Calculated properties

[r²SCAN+rVV10] Pb2HfNbO6 [R3m, #160]: formation energy = -2.48 eV/atom
[r²SCAN] NiAg2 [I4/mmm, #139]: formation energy = 0.23 eV/atom
[GGA-PBEsol] RbHgBiBrCl5 [P1, #1]: formation energy = -1.13 eV/atom
[OFR2] TiZn2Al [P4/mmm, #123]: formation energy = -0.34 eV/atom
[r²SCAN+SOC] Y4Rh4Pb3Si [I4mm, #107]: formation energy = -0.75 eV/atom
[PET-OMat-S (machine-learned potential)] Hf3RuCd2 [P4/mmm]: formation energy = -0.22 eV/atom
[r²SCAN] Ba4Zr3PbO12 [Im-3m, #229]: formation energy = -3.18 eV/atom
[GGA-PBEsol] Sr2Ag2MgO2Se2 [I4/mmm, #139]: formation energy = -1.71 eV/atom
[MACE-MPA-0 (machine-learned potential)] Mg2CdZnSe4 [Cm]: formation energy = -0.96 eV/atom
[HSE06] MgPdO3 [R-3]: formation energy = -1.36 eV/atom
[GGA-PBEsol] ordered Mg0.5Zn0.5O [P-4m2, #115]: formation energy = -2.05 eV/atom
[PET-OMat-S (machine-learned potential)] La2Sc4InGa5 [I4/mmm]: formation energy = -0.54 eV/atom